DFT results

We ran r2SCAN+rVV10 on the reaction Hf(NEtMe)4 → Hf(NEtMe)3* + NEtMe* (Hf(NEtMe)4 = tetrakis(ethylmethylamido)hafnium) on a-Al₂O₃ surface covered with fluorine at 7.2 atoms/nm² (2.22 nm² cell) (remark: one patch of a glass that a learned potential made; the slab has a lower form) and found that its dTS(Hf–O) of the bond formed in the reaction is 2.15 Å, its dTS(N–Al) of the bond formed in the reaction is 1.83 Å, its dTS(Hf–N) of the bond cleaved in the reaction is 2.76 Å, its lower bound on ν_imag of the transition state is 42 1/cm and its ZPE correction to ETS (reference: separated reactants) is 0.22 eV.